Computed values

Q: What does rev-vdW-DF2 give for atomic nitrogen on W(110) (least strongly bound atom of the N adlayer (10.5 nm⁻², 6 per cell), lowest-energy site, other adatoms remaining on the surface)?
A: The maximum host displacement Δr_max due to all N atoms in the cell is 0.25 Å and the host deformation energy E_def (per cell, all N atoms combined) is 1.11 eV.

Q: What does rev-vdW-DF2 give for the transition state for diffusion of B into the Si-terminated hexagonal MoSi2(10-11) surface (1.4 × 10¹⁴ B atoms/cm², between the preferred adsorption site and the preferred site up to 2.15 Å below the surface)?
A: The max. host atom displacement is 1.28 Å and the energy penalty for host lattice deformation is 1.39 eV.

Task: estimate the rev-vdW-DF2 result for the transition state for C diffusion into Al-terminated Al3Ta(110) (1.4 × 10¹⁴ C atoms/cm², between the preferred adsorption site and the preferred site up to 2.15 Å below the surface).
Answer: max. host atom displacement 0.37 Å and energy penalty for host lattice deformation 1.25 eV

Task: estimate the rev-vdW-DF2 result for the saddle point for S migration into the Si/Ti-terminated (0001) surface of Ti5Si3 (sulfur coverage 2.1 nm⁻², connecting the most favorable sites at most 2.15 Å and 2.15–4.3 Å beneath the surface).
Answer: max. host atom displacement 0.39 Å and energy penalty for host lattice deformation 1.45 eV

Q: What does rev-vdW-DF2 give for F in a subsurface interstitial site of stepped Mo(321) (most favorable subsurface site in the 2.15–4.3 Å depth range for the most weakly adsorbed atom at a coverage of 10.8 F atoms per nm² (6 per supercell), the rest left on the surface)?
A: The maximum host displacement Δr_max due to all F atoms in the cell is 0.46 Å and the host deformation energy E_def (per cell, all F atoms combined) is 2.81 eV.

Q: What does rev-vdW-DF2 give for subsurface interstitial C under the Si-terminated MnP-type RhSi(011) surface (axes b < a < c, 1.3 C atoms/nm², most stable site up to 2.15 Å deep)?
A: The max. host atom displacement is 0.95 Å and the energy penalty for host lattice deformation is 2.21 eV.

Q: What does rev-vdW-DF2 give for the saddle point for H migration into the Pd(111) surface (10.1 H nm⁻² adsorbed layer with 6 atoms per cell, most weakly bound atom, between its lowest-energy site at depth 0 to 2.15 Å and that at depth 2.15 to 4.3 Å, other atoms of the layer left on the surface)?
A: The maximum host displacement Δr_max due to all H atoms in the cell is 0.11 Å and the host deformation energy E_def (per cell, all H atoms combined) is 0.25 eV.

Task: estimate the rev-vdW-DF2 result for the transition state for diffusion of H into the Si/Ti-terminated C54-TiSi2(131) surface (axes a < b < c, 1.4 H atoms/nm², between its most stable site on the surface and that up to 2.15 Å deep).
Answer: max. host atom displacement 0.79 Å and energy penalty for host lattice deformation 0.61 eV